Computed values

| compound | symmetry | system | method | remark | result |
|---|---|---|---|---|---|
| corundum (alumina) | - | Pd substituting for Al | r2SCAN with HSE06 band edges | - | highest stable charge state 1 e; lowest stable defect charge state -3 e |
| 2H-molybdenum disulfide | No. 194 | Ta at an interstitial site | r2SCAN+rVV10 with HSE06 band edges | a lower state may be missing; a charge may not be stable; a further charge may be stable | highest stable charge state 3 e |
| zinc blende indium arsenide | - | Mo substituting for In | HSE06 | a further charge may be stable; this method missed its lab check | highest stable charge state 1 e; lowest stable defect charge state 0.00 e |
| Si2ON2 | Cmc21 | K on Si's site | DD-RSH-CAM | the carriers may be the host's own; a charge may not be stable | highest stable charge state 3 e |
| zinc blende indium antimonide | - | Mo substituting for In | r2SCAN+rVV10 with HSE06 band edges | a further charge may be stable; this method missed its lab check | highest stable charge state 1 e; lowest stable defect charge state 0.00 e |
| monoclinic zirconia | - | As substituting for Zr | HSE06 | this method missed its lab check | highest stable charge state 1 e; lowest stable defect charge state -1 e |
| trigonal lithium niobate | - | Ge substituting for Nb | r2SCAN with HSE06 band edges | a further charge may be stable; this method missed its lab check | highest stable charge state 3 e; lowest stable defect charge state -1 e |
| α-quartz silica | - | Sn substituting for Si | r2SCAN with HSE06 band edges | - | highest stable charge state 1 e; lowest stable defect charge state -2 e |
| tetragonal tin monoxide | - | Gd substituting for Sn | HSE06 | a further charge may be stable; this method missed its lab check | highest stable charge state 1 e; lowest stable defect charge state 0.00 e |
| trigonal Te | P3121 | interstitial Li | HSE06 | a lower state may be missing; this method missed its lab check | highest stable charge state 1 e; lowest stable defect charge state 0.00 e |
| 2H-WSe2 | P63/mmc | interstitial Ru | r2SCAN+rVV10 with HSE06 band edges | a lower state may be missing; a charge may not be stable | highest stable charge state 2 e; lowest stable defect charge state -2 e |
| rhombohedral barium titanate | - | F at an interstitial site | DD-RSH-CAM | a lower state may be missing; the guest may have taken a host atom's site; a further charge may be stable; this method missed its lab check | highest stable charge state 2 e |